formula & space group & functional & remark & energy of mixing from Sr2BiH2 and Sr2MoH2 in the I4/mmm structure [meV/atom] \\
\hline
strontium bismuth molybdenum hydride Sr4BiMoH4 & #65 & MACE-MPA-0 (machine-learned potential) & doubtful: the cell and its end members may not have kept one structure & -8.423 \\